Calculated properties

Within HSE06 on r2SCAN geometries, an O atom (neighbours Ga at 1.93 Å (which has 4 O), Ga at 1.99 Å (5 O), Zn at 2.06 Å (4 O), In at 2.29 Å (6 O); 2.32 Å from the defect) at an O vacancy with one H 6.8 Å away (charge +1; as H on metal; the missing O was bonded to 2 In, 1 Ga and 1 Zn; the metals nearest to the vacant site are Zn at 1.9 Å, In at 1.9 Å, Ga at 2.3 Å, In at 2.5 Å and In at 3.4 Å) in amorphous mixed oxide of indium, gallium and zinc in the atomic proportions 3:2:1 (remark: such values missed their lab check; a learned potential made the glass; includes a lasting rearrangement of the glass) is found to have an electric quadrupole coupling constant C_Q of the O-17 nucleus of 2.40 MHz and an EFG tensor asymmetry of 0.28.

Within LAK on r2SCAN geometries, an O atom (bonded to 3 Ga at 1.85 to 1.96 Å) (the lower in coupling of 2 such) in amorphous oxide of In and Ga in the atomic ratio 1:2 (defect-free, quenched sample 4) (remark: such values missed their lab check; a learned potential made the glass) is found to have an electric quadrupole coupling constant C_Q of the O-17 nucleus of 5.03 MHz.

Within r2SCAN+rVV10, hexafluorobutadiene adsorbed on bare β-Si3N4(0001) (coverage 0.67 per nm², intact) (remark: not checked against measurements; the surface is metastable, as it has a lower form; at best metastable, as a reacted form is lower in r2SCAN+rVV10) is found to have a binding energy to the surface (negative if bound) of -3.08 eV.

Within RPBE//rev-vdW-DF2, the reaction ZrCl* + H* → Zr* + HCl* on Al-terminated D023-ZrAl3(110) (remark: a lower minimum lies just before the saddle; no saddle was found on the path; the top lies below the separated reactants or products) is found to have a barrier along the proposed path, relative to the separately adsorbed reactants of 2.51 eV.

Within DD-r2SCAN, Tc incorporated on the In sublattice in zinc-blende InP (net spin 2 μB at charge +2 and 1 μB at charge +1) is found to have a transition level ε(2+/+) measured from the VBM of 0.14 eV and a transition level ε(2+/+) measured down from the CBM of 1.34 eV.

an additional O atom in a-W$_2$N (in one cell, at the most stable site, with nearby atoms W 2.08, W 2.22, W 2.30, W 2.37, W 2.46 Å away, without zero-point energy) was studied in PBEsol on rescaled r2SCAN geometries (remark: not checked against measurements; the glass itself settled at a site, which makes this unsure; a cell of the glass isn't fully settled; a most stable site has a host atom moved to another place, and a lower one may have been missed; a learned potential made the glass), where its incorporation energy per atom at the most stable site (triplet O$_2$ gas reference) equals -3.58 eV.

Within r2SCAN with HSE06 band edges, Bi incorporated on the Ga sublattice in 3C-GaP (remark: such peaks were too low in GaN) is found to have a PL peak position for radiative electron capture by the +1 charge state of 1.02 eV.

thermal ALD of W on W(110) from W(CH3)6, then O2, then CH3OH (doses: 10 Pa for 2 s then 100 Pa for 10 s then 100 Pa for 10 s, with 5 s purges) was studied in a mean-field microkinetic model on rev-vdW-DF2 (worse than guessing on published processes) (remark: this model missed its lab check; the model has no sink for the precursor's carbon, so any that stays limits growth; no sign that the precursor is stable; saturation is unsure, as dense layers rebuild the surface; rests on which adsorbates are assumed to crowd each other; the precursor may go on decomposing, so the real window may end far lower; the film may be impure; the window has gaps), where its ALD window upper limit (scan range 50–400 °C) equals 400 °C.